Simulation summary

* Pd₅BiSe₂ (No. 139): HSE06+D3(BJ) (remark: doubtful: it includes the strain energy of another functional's geometry) formation enthalpy -0.39 eV atom⁻¹
* 1T-PtSe₂ (No. 164): LDA formation enthalpy -0.42 eV atom⁻¹
* LaFeCoB₂ (No. 119): TM (remark: doubtful: it includes the strain energy of another functional's geometry) formation enthalpy -0.40 eV atom⁻¹
* RbHgF₂Br (No. 11): PBEsol formation enthalpy -1.68 eV atom⁻¹
* CaCu₂Pd₂Zn₂ (No. 44): PBEsol formation enthalpy -0.36 eV atom⁻¹
* Pd₂₅Ge₉ (No. 147): r²SCAN+rVV10 formation enthalpy -0.46 eV atom⁻¹
* InGaTe₃ (No. 36): r²SCAN (remark: doubtful: it includes the strain energy of another functional's geometry) formation enthalpy -0.39 eV atom⁻¹
* Li₂ReI₆ (No. 162): LDA (remark: not the ground state; doubtful: it includes the strain energy of another functional's geometry) formation enthalpy -0.82 eV atom⁻¹
* Nb₃Ti₅C₈ (No. 160): MACE-MPA-0 (machine-learned potential) formation enthalpy -0.77 eV atom⁻¹
* NbMoS4 (Cm): r²SCAN+rVV10 (remark: doubtful: it includes the strain energy of another functional's geometry) formation enthalpy -1.14 eV atom⁻¹
* Zr₃Nb₂N₅ (No. 12): r²SCAN+SOC formation enthalpy -1.63 eV atom⁻¹
* Ge3Te4 (R-3m): rVV10 formation enthalpy -0.05 eV atom⁻¹
* Eu₂Zn₄Si₃Ge (No. 38): r²SCAN (remark: doubtful: it includes the strain energy of another functional's geometry) formation enthalpy -0.42 eV atom⁻¹
* Na4PtO4 (I4/m): r²SCAN formation enthalpy -1.28 eV atom⁻¹
* ZrICl (No. 12): LDA (remark: doubtful: it includes the strain energy of another functional's geometry) formation enthalpy -1.61 eV atom⁻¹
* Fe5CoPtNi5 (Cm): PBEsol formation enthalpy -0.05 eV atom⁻¹